Calculated properties

PBE gives the (11-20) surface of Mg4S2SeTe [P3m1] (8.4 Å film) a calculated band-gap energy of 2.5 eV.
HSE06 gives a free-standing 2D crystal of 1T-HfS<sub>2</sub> (1 layer thick) a calculated band-gap energy of 2.0 eV. In experiments on bulk HfS2 (P-3m1), the band gap is 1.96 eV (indirect).
HSE06@PBE predicts that the (001) facet of WAg<sub>4</sub>O<sub>4</sub> [I4/mmm] (d<sub>slab</sub> = 7.3 Å) has a calculated band-gap energy of 0.7 eV.
PBE gives the (110) facet of InP (d<sub>slab</sub> = 4.2 Å) a calculated band-gap energy of 1.8 eV. Experimentally, bulk InP (F-43m) has a band gap of 1.35 eV (300 K).
SCAN gives ordered Hf<sub>0.5</sub>Zr<sub>0.5</sub>Br<sub>4</sub> [P2] a calculated band-gap energy of 3.2 eV.
PBEsol predicts that a slab model of the (0001) surface of Ru (ca. 9 Å thick, outermost ruthenium exchanged for platinum) has a calculated band-gap energy of 0.0 eV.
AM05 predicts that the (0001) facet of ordered In<sub>0.25</sub>Al<sub>0.75</sub> [P6<sub>3</sub>/mmc] (d<sub>slab</sub> = 12.8 Å) has a calculated band-gap energy of 0.0 eV.
SCAN gives PbSn<sub>2</sub>La<sub>4</sub> [I-42d] a calculated band-gap energy of 0.0 eV.